Calculated properties

When Ge1 Se2 [Fdd2, #43] is calculated with DFT (PBEsol), the lattice constant a is 12.41 Å, the lattice constant b is 23.57 Å and the lattice constant c is 7.098 Å.